Simulation summary

We ran rVV10 on a neutral Ta-on-Sn antisite defect in trigonal TaSn2Pt2Se10 [P-3m1] (45-atom cell, from the pure elements) and found that its formation energy is -1.3 eV. We ran HSE06+D3(BJ) on a neutral H interstitial in orthorhombic ordered TiW0.5Mo0.5S4 [Imm2] (24-atom cell, from the pure elements) (remark: doubtful: it includes the strain energy of another functional's geometry) and found that its formation energy is 0.0 eV. We ran PET-OMAD-S (machine-learned potential) on a neutral Hf vacancy in YHfSb [P4/nmm] (24-atom cell, from the pure elements) and found that its formation energy is 1.4 eV. We ran DFT (PBEsol) on a neutral missing Nb atom (next to 8 Nb) in tetragonal Nb3Rh [P4/mmm] (32-atom cell, Nb-rich) and found that its formation energy is 2.4 eV. We ran r2SCAN+D3(BJ)-ATM on a neutral Te vacancy (site 3 of 4) in Zn2SeTe [P3m1] (48-atom cell, from the pure elements) (remark: doubtful: it includes the strain energy of another functional's geometry) and found that its formation energy is 3.6 eV. We ran r2SCAN meta-GGA on a neutral vanadium-on-Hf antisite defect in tetragonal HfTi2VN4 [P4mm] (32-atom cell, from the pure elements) (remark: doubtful: the cells may be in different spin or electronic states, so their differences needn't come from the stated change) and found that its formation energy is 0.1 eV. When neutral interstitial Cs in tetragonal CsLiMgS2 [I-4m2] (25-atom cell, from the pure elements) is calculated with optPBE-vdW (remark: doubtful: it includes the strain energy of another functional's geometry), the formation energy is 3.8 eV. When a neutral missing Ag atom (site 4 of 6) in tetragonal Ag15In4Sb [P4/mmm] (40-atom cell, from the pure elements) is calculated with PET-OMat-S (machine-learned potential), the formation energy is 0.5 eV. We ran HSE06 hybrid DFT on a neutral V-on-Ru antisite in V7Ru [Im-3m] (32-atom cell, Ru-rich) (remark: doubtful: it includes the strain energy of another functional's geometry) and found that its formation energy is 1.8 eV. When a neutral missing Ge atom (site 2 of 2) in 4H-GeC [P63mc] (32-atom cell, C-rich) is calculated with SevenNet-l3i5 (machine-learned potential), the formation energy is 6.3 eV. When a neutral missing Si atom in inverse Heusler Fe2CoSi [F-43m] (32-atom cell, from the pure elements) is calculated with mBEEF (remark: doubtful: it includes the strain energy of another functional's geometry), the formation energy is 4.2 eV. We ran r2SCAN meta-GGA on a neutral Ga vacancy (next to 7 Ga, 6 Ni and 1 Sc) in ScNi5Ga7 [C2] (26-atom cell, from the pure elements) and found that its formation energy is 1.1 eV. When a neutral Se vacancy in CuAsSe [Pnma] (24-atom cell, from the pure elements) is calculated with r2SCAN+SOC, the formation energy is 2.0 eV. When a neutral Se vacancy in K2Sc2Bi2Se [I4/mmm] (35-atom cell, from the pure elements) is calculated with r2SCAN+rVV10+SOC, the formation energy is 3.8 eV. When neutral interstitial Mg in tetragonal MgNiSi [P4/nmm] (48-atom cell, from the pure elements) is calculated with r2SCAN+rVV10 (remark: doubtful: a label or description may not fit the structure that was computed), the formation energy is 1.1 eV. When a neutral F interstitial in monoclinic Ga5AlAs3Sb3 [Cm] (36-atom cell, from the pure elements) is calculated with OFR2 (remark: doubtful: it includes the strain energy of another functional's geometry), the formation energy is -2.5 eV. When a neutral missing Sr atom (next to 12 Rh and 6 Zn) in orthorhombic Sr2Rh5Zn5 [Pmmm] (24-atom cell, from the pure elements) is calculated with PET-MAD-S 1.6 (machine-learned potential), the formation energy is 3.7 eV. When a neutral missing Zn atom (site 3 of 3) in monoclinic CaAg2Zn9 [C2/m] (36-atom cell, from the pure elements) is calculated with DFT (PBEsol) (remark: doubtful: a label or description may not fit the structure that was computed), the formation energy is 0.3 eV. When a neutral H interstitial in tetragonal Ta4Ru5Zn [P4/mmm] (40-atom cell, from the pure elements) is calculated with optB88-vdW (remark: doubtful: it includes the strain energy of another functional's geometry), the formation energy is 0.5 eV. When a neutral missing Se atom in tetragonal Pb3S2Se [P4/mmm] (24-atom cell, from the pure elements) is calculated with DFT (PBEsol), the formation energy is 1.9 eV. When a neutral Te-on-Ca antisite in CaAg2TeSe4 [Imma] (32-atom cell, from the pure elements) is calculated with SevenNet-l3i5 (machine-learned potential), the formation energy is 3.5 eV. When a neutral In-on-Ga antisite defect (site 1 of 3) in monoclinic ScIn2Ga3N6 [Cm] (36-atom cell, from the pure elements) is calculated with DFT (PBEsol), the formation energy is 1.2 eV. We ran r2SCAN+D3(BJ) on a neutral Cu interstitial in tetragonal ordered In0.5Ga0.5As0.5Sb0.5 [P-4m2] (32-atom cell, from the pure elements) and found that its formation energy is 1.6 eV. We ran r2SCAN+SOC on a neutral Ta-on-Mo antisite defect (site 1 of 5) in rhombohedral Ta3Mo5 [R3m] (32-atom cell, Ta-rich) and found that its formation energy is -0.5 eV.